{"formula": "4H-CSi", "sg": "No. 186", "case": "P63mc (form 1) before relaxation", "xc": "PET-OMat-S (machine-learned potential)", "energy relative to the P3m1 phase [meV atom⁻¹]": -539.2}